Task: estimate the DFT-HSE06 result for the complex formed by a scandium atom occupying a hafnium lattice site and a strontium atom occupying a hafnium lattice site in m-hafnium(IV) oxide.
Answer: binding energy (positive if they attract) (Sc_Hf(-1) + Sr_Hf(-2) → Sc_Hf–Sr_Hf(-3)) -0.33 eV